DFT results

anatase-phase TiO$_2$ with 1 B substituted for Ti and 1 H inserted interstitially in a cell of 8 formula units, lowest arrangement found, stress-free, space group P1, the ideal anatase cell's axes a ≤ b; PBEsol (remark: the same calculation in PBEsol on the r2SCAN+rVV10 structure missed its lab check); a-axis high-frequency permittivity ε$_∞$: 6.00; relative permittivity at optical frequencies for E ∥ b: 6.29; ε^∞_cc: 5.53
Ga-doped rutile TiO$_2$ with 2 Ga replacing Ti and 1 O vacancy per 24 formula units, lowest arrangement found, stress-free, space group Amm2, the ideal rutile cell's axes a ≤ b; PBEsol (remark: the same calculation in PBEsol on the r2SCAN+rVV10 structure missed its lab check; its symmetry isn't settled); a-axis high-frequency permittivity ε$_∞$: 6.78; relative permittivity at optical frequencies for E ∥ b: 6.78; ε^∞_cc: 8.17
anatase TiO2 with 1 Sc for Ti and 1 interstitial H in 8 formula units, lowest arrangement found, stress-free, space group Cm, the ideal anatase cell's axes a ≤ b; LDA (remark: the same calculation in PBEsol on the r2SCAN+rVV10 structure missed its lab check); a-axis high-frequency permittivity ε$_∞$: 6.57; relative permittivity at optical frequencies for E ∥ b: 6.11; ε^∞_cc: 5.84
perovskite SrTiO$_3$ with 2 Sc substituting for Ti and 1 O vacancy per 8 formula units, lowest arrangement found, stress-free, space group P1, pseudocubic axes a ≤ b ≤ c; PBEsol (remark: the same calculation in PBEsol on the r2SCAN+rVV10 structure missed its lab check); a-axis high-frequency permittivity ε$_∞$: 5.38; relative permittivity at optical frequencies for E ∥ b: 5.47; ε^∞_cc: 5.16